H-terminated 4H-SiC(0001) (one H per surface Si atom), band of the bend of SiH bonded to three C (10 modes per cell) at the reacting site before the step Si-H* + MoO2Cl2 → Si-MoO2Cl* + HCl, cell covering 1.0 square nanometres | r2SCAN+rVV10 (remark: not checked against measurements) | IR intensity per cell with the field normal to the surface 0.0 km/mol